First-principles data

Formula, Symmetry, Theory, Remark, Result
triclinic magnesium titanium tantalum oxide (Mg₄Ti₅TaO₁₆), "P1, triclinic", DFT (r2SCAN), -, site magnetic moment (max.) 0.49 μB
orthorhombic calcium bismuth chromium oxide (Ca₂BiCrO₆), "Cmc2₁, orthorhombic", r²SCAN+rVV10, the magnetic order is undecided, site magnetic moment (max.) 0.77 μB; saturation magnetisation μ_0M_s 0.08 T; energy advantage of parallel spin alignment over the best alternative arrangement 0.0 meV per magnetic atom
orthorhombic sodium gadolinium chloride (Na₂GdCl₅), "Pnma, orthorhombic", DFT (r2SCAN), the magnetic order is undecided, site magnetic moment (max.) 6.96 μB; saturation magnetisation μ_0M_s 0.43 T; energy advantage of parallel spin alignment over the best alternative arrangement 0.0 meV per magnetic atom
rhombohedral intermetallic Sm₂FeIr₃, "R3̄m, rhombohedral", DFT (r2SCAN), 4f moments left out, site magnetic moment (max.) 2.98 μB; saturation magnetisation μ_0M_s 0.00 T; magnitude of the spin polarization at the Fermi level 0.00 %; energy advantage of parallel spin alignment over the best alternative arrangement -39 meV per magnetic atom
monoclinic calcium platinum rhodium oxide (Ca₂PtRhO₆), "P2₁/c, monoclinic", DFT (r2SCAN), the magnetic order is undecided, site magnetic moment (max.) 0.47 μB; saturation magnetisation μ_0M_s 0.00 T; energy advantage of parallel spin alignment over the best alternative arrangement -1 meV per magnetic atom
rhombohedral bismuth iron gallium oxide (Bi₂FeGaO₆), "R3, rhombohedral", DFT (r2SCAN), -, site magnetic moment (max.) 3.83 μB; saturation magnetisation μ_0M_s 0.00 T; energy advantage of parallel spin alignment over the best alternative arrangement -25 meV per magnetic atom
V2Pt3, Immm, DFT (r2SCAN), -, site magnetic moment (max.) 1.31 μB; saturation magnetisation μ_0M_s 0.00 T; magnitude of the spin polarization at the Fermi level 0.00 %; energy advantage of parallel spin alignment over the best alternative arrangement -86 meV per magnetic atom
orthorhombic cerium ytterbium selenide (CeYbSe₃), "Cmcm, orthorhombic", r²SCAN+rVV10, -, site magnetic moment (max.) 0.75 μB; saturation magnetisation μ_0M_s 0.00 T; magnitude of the spin polarization at the Fermi level 0.00 %